Q: What does SCAN+rVV10 give for monoclinic At<sub>4</sub>La<sub>4</sub>SSe<sub>3</sub> (#8)?
A: The volume is 38.1 Å³ per atom.

Task: estimate the PBEsol result for tetragonal RhTi<sub>3</sub>Zn<sub>2</sub> (#99).
Answer: volume 14.9 Å³ per atom